{"compound": "intermetallic Sc4RhGa3", "system": "slab cut parallel to the (110) plane, ~9 Å thick", "method": "DFT-PBEsol", "cell length a [Å]": 4.648, "b lattice parameter [Å]": 13.08, "nearest-neighbor distance averaged over all atoms [Å]": 2.786, "thickness t measured between outermost atomic centres [Å]": 7.102}
{"compound": "Ta3WO6", "space_group": "R3", "method": "DFT (LDA)", "near-Fermi-level density of states (DOS, window half-width ≈ 0.4 eV) [states/eV per atom]": 0.529}